Simulation summary

PdYZn in Pnma
functional: DFT (r2SCAN)
calculated band gap: 0.00 eV

CaGeLi2O4 in I-42m
functional: hybrid DFT (HSE06)
calculated band gap: 6.18 eV

AlBrCl4 in C2/c
functional: hybrid DFT (HSE06)
calculated band gap: 3.11 eV

O4SSn in P21/m
functional: hybrid DFT (HSE06)
calculated band gap: 5.12 eV